Computed values

With DFT-r2SCAN, we obtain for Cu diffusing by the vacancy mechanism in orthorhombic C1 Mo2 in Pbcn (Mo-site substitution plus Mo vacancy, a < c < b cell convention) a Q_Bader(Cu), lowest-energy state of 0.38 e, a magnetic moment of the copper atom in the minimum-energy configuration of 0.0 μB, a defect-induced volume change upon relaxation, lowest-energy state of -6.5 Å3 and a nearest copper-carbon separation in the lowest-energy state of 2.02 Å.
With DFT-r2SCAN, we obtain for Cu at a substitutional site in cubic W in Pm-3n (lowest-energy inequivalent site) a Bader charge on Cu of -0.46 e, a Cu site moment, m(Cu) of 0.0 μB, a defect relaxation volume of -5.1 Å3 and a shortest copper-tungsten distance of 2.79 Å.
Calculations on a surface Cu atom (bonded to 9 Cu, and to Ga of the adsorbate; level with the adsorbate-free surface's top heavy atom; one of 3 alike) beside reacted GaCl3 (split into ClGa (on Cu) and 2 × Cl (on Cu)) on bare Cu(111) (coverage 1.14 per nm²) with r²SCAN on r²SCAN+rVV10 geometries (remark: other products may be lower) yield an atoms-in-molecules (AIM) charge on Cu in the ground state of -0.09 e, a Bader charge of Cu with the core hole (hole charge included) of 0.41 e and a peak-to-peak variation of the initial-state copper 2p3/2 shift among like atoms of 0.14 eV.
With DFT-r2SCAN, we obtain for an extra Cu atom in amorphous SnO2 (charge +1, mean over cells) (remark: a learned potential made the glass) a Bader charge of Cu at the migration saddle point of 0.71 e, a total magnetic moment at the transition state of migration of 0 μB, a nearest-neighbor distance of Cu at the transition state of migration of 1.81 Å and a distortion energy of the amorphous matrix at the saddle point for migration of 2.04 eV.
With DFT-r2SCAN, we obtain for one extra Cu atom in organosilicate glass (SiCOH) with a 1:1 methyl:Si ratio (charge state -1, averaged over the lowest-energy site in each cell) (remark: the glass is a bond-switching model) a Bader charge of Cu of 0.18 e and a net spin magnetization of 0 μB.
With DFT-r2SCAN, we obtain for Cu interstitial in a-Al2SiO5 (q = +1, mean over supercells) (remark: a learned potential made the glass) a Bader charge of Cu at the migration saddle point of 0.69 e, a total magnetic moment at the transition state of migration of 0 μB, a nearest-neighbor distance of Cu at the transition state of migration of 1.96 Å and a distortion energy of the amorphous matrix at the saddle point for migration of 1.11 eV.
With r²SCAN+rVV10, we obtain for single Cu atom on freestanding pristine monolayer 1T-TiS2 (where the atom settles on the sheet) a Bader charge of Cu of 0.54 e, a local magnetic moment on the Cu atom from Hirshfeld partitioning of 0.00 μB, a net spin magnetization of 0 μB, a r_min(Cu–S) of 2.16 Å and a r_min(Cu–Ti) of 2.84 Å.
Calculations on an extra Cu atom in amorphous Na2Si2O5 (charge 0, mean over cells) with DFT-r2SCAN (remark: a learned potential made the glass; charge or spin leaves the guest in some cells) yield a Bader charge of Cu at the migration saddle point of 0.32 e, a total magnetic moment at the transition state of migration of 1 μB, a nearest-neighbor distance of Cu at the transition state of migration of 1.92 Å and a distortion energy of the amorphous matrix at the saddle point for migration of 1.21 eV.
With DFT-r2SCAN, we obtain for Cu at a substitutional site in cubic Ta in Im-3m a Bader charge on Cu of -0.79 e, a Cu site moment, m(Cu) of 0.0 μB, a defect relaxation volume of -5.6 Å3 and a shortest copper-tantalum distance of 2.85 Å.
With r²SCAN+rVV10, we obtain for one Cu atom on defect-free freestanding single-layer 1H-MoSe2 (where the atom settles on the sheet) a Bader charge of Cu of 0.31 e, a local magnetic moment on the Cu atom from Hirshfeld partitioning of 0.28 μB, a net spin magnetization of 1 μB, a r_min(Cu–Se) of 2.33 Å and a r_min(Cu–Mo) of 2.87 Å.
Calculations on Cu-for-Ru substitution in amorphous Ru80P20 (arithmetic mean over sites) with DFT-r2SCAN (remark: a learned potential made the glass) yield a Bader charge of Cu of 0.12 e, a Bader atomic volume of Cu of 11.0 Å3, a magnetic moment of the copper atom, m(Cu) of 0.0 μB and a nearest-neighbor distance of Cu of 2.34 Å.
With DFT-r2SCAN, we obtain for Cu interstitial in a-La2Si2O7 (charge state +2, averaged over the lowest-energy site in each cell) (remark: a learned potential made the glass) a Bader charge of Cu of 1.15 e and a net spin magnetization of 1 μB.
Calculations on one Cu atom on free-standing monolayer 1H-MoS2 with a vacancy of one Mo and all its six S neighbours (where it lands) with r²SCAN+rVV10 yield a Bader charge of Cu of -0.13 e, a local magnetic moment on the Cu atom from Hirshfeld partitioning of 0.25 μB, a net spin magnetization of 5 μB and a r_min(Cu–Mo) of 2.99 Å.
With DFT-r2SCAN, we obtain for Cu diffusing by the vacancy mechanism in hexagonal Si2 Ta1 in P6222 (substituting for Si, as a complex with a vacant Si site) a Bader atomic charge of copper in the transition-state configuration of -0.15 e, a local magnetic moment on Cu in the transition state of 0.0 μB, a relaxation volume ΔV_rel at the transition state of 1.2 Å3, a shortest Cu–Ta separation in the transition-state geometry of 2.54 Å and a shortest Cu–Si separation in the transition-state geometry of 2.55 Å.
Calculations on a single Cu atom on freestanding graphene containing a 21.8° tilt grain boundary composed of 5-7 rings (where the atom settles on the sheet) with r²SCAN+rVV10 yield a Bader charge of Cu of 0.24 e, a local magnetic moment on the Cu atom from Hirshfeld partitioning of 0.56 μB, a net spin magnetization of 1 μB and a r_min(Cu–C) of 2.09 Å.
With DFT-r2SCAN, we obtain for Cu interstitial in a-InGaZnO4 (q = +1, mean over supercells) (remark: a learned potential made the glass) a Bader charge of Cu at the migration saddle point of 0.69 e, a total magnetic moment at the transition state of migration of 0 μB, a nearest-neighbor distance of Cu at the transition state of migration of 1.88 Å and a distortion energy of the amorphous matrix at the saddle point for migration of 1.67 eV.
With DFT-r2SCAN, we obtain for Cu incorporated on the Nb sublattice in trigonal N1 Nb2 in P-31m a Bader charge on Cu of -0.04 e, a Cu site moment, m(Cu) of 0.0 μB, a defect relaxation volume of -2.2 Å3, a shortest copper-nitrogen distance of 2.25 Å and a shortest copper-niobium distance of 2.80 Å.
With DFT-r2SCAN, we obtain for an extra Cu atom in amorphous HfO2 (charge +1, mean over cells' lowest sites) (remark: a learned potential made the glass) a Bader charge of Cu of 0.70 e and a net spin magnetization of 0 μB.
Calculations on one Cu atom on a substrate-free 1H-MoTe2 single layer with an isolated Te vacancy in the upper atomic plane of Te (landing site for approach from below) with r²SCAN+rVV10 yield a Bader charge of Cu of 0.22 e, a local magnetic moment on the Cu atom from Hirshfeld partitioning of 0.01 μB, a net spin magnetization of 1 μB, a r_min(Cu–Te) of 2.44 Å and a r_min(Cu–Mo) of 2.77 Å.
Calculations on an extra Cu atom in amorphous TiB2 (relaxed from the largest voids, mean over sites) with DFT-r2SCAN (remark: a learned potential made the glass) yield a Bader charge of Cu at the transition state of the easiest hop of -0.10 e, a volume enclosed by the zero-flux surfaces around Cu at the lowest-barrier hop's saddle point of 12.5 Å3, a Cu magnetic moment at the saddle point of the easiest hop of 0.0 μB and a nearest-neighbor distance of Cu at the saddle point of the lowest-barrier hop of 2.02 Å.
Calculations on an interstitial Cu in PSG, P/Si = 0.125 (q = 0, mean over supercells) with DFT-r2SCAN (remark: the glass is a bond-switching model) yield a Bader charge of Cu at the migration saddle point of 0.41 e, a total magnetic moment at the transition state of migration of 1 μB, a nearest-neighbor distance of Cu at the transition state of migration of 2.32 Å and a distortion energy of the amorphous matrix at the saddle point for migration of 1.51 eV.
With DFT-r2SCAN, we obtain for an extra Cu atom in amorphous ZnSnO3 (charge +1, mean over cells' lowest sites) (remark: a learned potential made the glass) a Bader charge of Cu of 0.73 e and a net spin magnetization of 0 μB.
Calculations on Cu interstitial in a-La2O3 (charge state +1, averaged over the lowest-energy site in each cell) with DFT-r2SCAN (remark: a learned potential made the glass) yield a Bader charge of Cu of 0.50 e and a net spin magnetization of 0 μB.
With DFT-r2SCAN, we obtain for a single Cu impurity in organosilicate low-k glass (SiCOH) with one methyl group for each three Si (q = 0, mean over supercells) (remark: the glass is a bond-switching model) a Bader charge of Cu at the start of migration of 0.25 e, a total magnetic moment in the initial state of migration of 1 μB, a dNN(Cu) in the initial state of migration of 1.90 Å and a strain energy of the glass in the initial state of migration of 1.65 eV.